DFT results

rutile SnO2 (P42/mnm), Y on Sn's site, charge -1, atom: Sn with 6 O at 2.02 to 2.08 Å, 3.2 Å from the defect / r²SCAN / ground-state Bader charge of Sn 2.58 e / shift in the QTAIM atomic charge of Sn from its value in the defect-free crystal 0.00 e